First-principles data

According to hybrid DFT (HSE06), wurtzite GaN with Mg on 25% of the cation sites and Ta on 12.5% of the cation sites (stress-free, one quasi-random Ga30Mg12Ta6N48 cell, single domain) (remark: not checked against measurements) has a piezoelectric modulus e33 of 1.17 C/m², a piezoelectric modulus e31 of -0.38 C/m², a piezoelectric modulus e15 of -0.23 C/m² and a piezoelectric modulus e31,f of a laterally clamped film of -0.83 C/m². According to DFT-PBEsol, polar orthorhombic (Pca21) Hf0.5Zr0.5O2 with Si on 6.25% of the cation sites ((001) film at -3% biaxial strain, one quasi-random Hf15Zr15Si2O64 cell, single domain, axis 1 the long one and 3 along the polarization as counted from fluorite) (remark: not checked against measurements; functionals disagree widely) has a piezoelectric modulus e33 of 0.00 C/m². At the DFT (LDA) level, polar orthorhombic (Pca21) HfO2 ((101) film at +2% biaxial strain, single domain, axis 1 the long one and 3 along the polarization as counted from fluorite) (remark: not checked against measurements) shows a piezoelectric modulus e33 of -1.41 C/m², a piezoelectric modulus e31 of -1.74 C/m², a piezoelectric modulus e32 of -1.32 C/m², a piezoelectric modulus e15 of -0.23 C/m² and a piezoelectric modulus e24 of 0.77 C/m². At the DFT (r2SCAN) level, calcium- and germanium-codoped wurtzite AlN, with 4.17% and 4.17% of cation sites occupied, respectively (stress-free, one quasi-random Al44Ca2Ge2N48 cell, single domain) (remark: not checked against measurements) shows a piezoelectric modulus e33 of 1.43 C/m², a piezoelectric modulus e31 of -0.56 C/m², a piezoelectric modulus e15 of -0.33 C/m² and a piezoelectric modulus e31,f of a laterally clamped film of -0.98 C/m². At the DFT (LDA) level, boron-doped wurtzite GaN (8.33% of cation sites) ((0001) film at -2% biaxial strain, one quasi-random Ga44B4N48 cell, single domain) (remark: not checked against measurements) shows a piezoelectric modulus e33 of 0.42 C/m², a piezoelectric modulus e31 of -0.64 C/m², a piezoelectric modulus e15 of -0.41 C/m² and a piezoelectric modulus e31,f of a laterally clamped film of -0.74 C/m². According to DFT-PBEsol, magnesium- and niobium-codoped wurtzite GaN, with 33.3% and 16.7% of cation sites occupied, respectively (stress-free, one quasi-random Ga24Mg16Nb8N48 cell, single domain) (remark: not checked against measurements) has a piezoelectric modulus e33 of 1.78 C/m², a piezoelectric modulus e31 of -0.43 C/m², a piezoelectric modulus e15 of -0.20 C/m² and a piezoelectric modulus e31,f of a laterally clamped film of -1.34 C/m². At the DFT (LDA) level, Ba-doped polar orthorhombic HfO2 (Pca2₁) with Ba on 3.12% of cation sites and charge-compensating vacancies on 1.56% of O sites ((111) film at +3% biaxial strain, one quasi-random Hf31BaO63 cell, single domain, axis 1 the long one and 3 along the polarization as counted from fluorite) (remark: not checked against measurements; functionals disagree widely) shows a piezoelectric modulus e33 of -1.54 C/m². At the DFT-PBEsol level, boron-doped wurtzite Al0.67Sc0.33N (8.33% of cation sites) ((0001) film at +2% biaxial strain, one quasi-random Al28Sc16B4N48 cell, single domain) (remark: not checked against measurements) shows a piezoelectric modulus e33 of 3.36 C/m², a piezoelectric modulus e31 of -0.77 C/m², a piezoelectric modulus e15 of -0.13 C/m² and a piezoelectric modulus e31,f of a laterally clamped film of -3.77 C/m². At the DFT-PBEsol level, wurtzite Al0.67Sc0.33N with Ca on 4.17% of the cation sites and Si on 4.17% of the cation sites (stress-free, one quasi-random Al28Sc16Si2Ca2N48 cell, single domain) (remark: not checked against measurements) shows a piezoelectric modulus e33 of 2.49 C/m², a piezoelectric modulus e31 of -0.68 C/m², a piezoelectric modulus e15 of -0.29 C/m² and a piezoelectric modulus e31,f of a laterally clamped film of -2.41 C/m². According to DFT (LDA), wurtzite AlN doped with 25% Y on the cation sites, with the dopants aligned in continuous columns along the c axis (stress-free, Al36Y12N48 cell, single domain) (remark: not checked against measurements) has a piezoelectric modulus e33 of 1.99 C/m², a piezoelectric modulus e31 of -0.73 C/m², a piezoelectric modulus e15 of -0.46 C/m² and a piezoelectric modulus e31,f of a laterally clamped film of -1.54 C/m². According to DFT (r2SCAN), polar orthorhombic (Pca21) Hf0.5Zr0.5O2 with Sn on 6.25% of the cation sites ((001) film at 0% biaxial strain, one quasi-random Hf15Zr15Sn2O64 cell, single domain, axis 1 the long one and 3 along the polarization as counted from fluorite) (remark: not checked against measurements) has a piezoelectric modulus e33 of -1.82 C/m², a piezoelectric modulus e31 of -2.73 C/m², a piezoelectric modulus e32 of -1.94 C/m², a piezoelectric modulus e15 of -0.43 C/m² and a piezoelectric modulus e24 of 0.56 C/m². According to DFT (r2SCAN), polar orthorhombic ZrO2 containing Si on 6.25% of the cation sites in a planar arrangement, adjacent cation planes normal to the b axis being filled in turn (stress-free, Zr30Si2O64 cell, single domain, axis 1 the long one and 3 along the polarization as counted from fluorite) (remark: not checked against measurements) has a piezoelectric modulus e33 of -1.97 C/m², a piezoelectric modulus e31 of -1.67 C/m², a piezoelectric modulus e32 of -1.43 C/m², a piezoelectric modulus e15 of -0.31 C/m² and a piezoelectric modulus e24 of 1.32 C/m². According to DFT (LDA), lutetium-doped wurtzite GaN (4.17% of cation sites) (stress-free, one quasi-random Ga46Lu2N48 cell, single domain) (remark: not checked against measurements) has a piezoelectric modulus e33 of 0.89 C/m², a piezoelectric modulus e31 of -0.47 C/m², a piezoelectric modulus e15 of -0.32 C/m² and a piezoelectric modulus e31,f of a laterally clamped film of -0.72 C/m². According to DFT-PBEsol, scandium-doped wurtzite AlN (8.33% of cation sites) ((0001) film at +2% biaxial strain, one quasi-random Al44Sc4N48 cell, single domain) (remark: not checked against measurements) has a piezoelectric modulus e33 of 2.35 C/m², a piezoelectric modulus e31 of -0.59 C/m², a piezoelectric modulus e15 of -0.19 C/m² and a piezoelectric modulus e31,f of a laterally clamped film of -1.67 C/m². At the r2SCAN+rVV10 level, wurtzite Al0.75Sc0.25N with 2.08% of the anions replaced by As (stress-free, one quasi-random Al36Sc12N47As cell, single domain) (remark: not checked against measurements) shows a piezoelectric modulus e33 of 2.16 C/m², a piezoelectric modulus e31 of -0.68 C/m², a piezoelectric modulus e15 of -0.25 C/m² and a piezoelectric modulus e31,f of a laterally clamped film of -1.74 C/m². According to r2SCAN+rVV10, polar orthorhombic (Pca21) HfO2 with Sc on 6.25% of the cation sites and compensating vacancies on 1.56% of the O sites ((001) film at -3% biaxial strain, one quasi-random Hf30Sc2O63 cell, single domain, axis 1 the long one and 3 along the polarization as counted from fluorite) (remark: not checked against measurements) has a piezoelectric modulus e33 of -0.38 C/m², a piezoelectric modulus e31 of -0.50 C/m², a piezoelectric modulus e32 of -1.53 C/m², a piezoelectric modulus e15 of 0.06 C/m² and a piezoelectric modulus e24 of 0.82 C/m².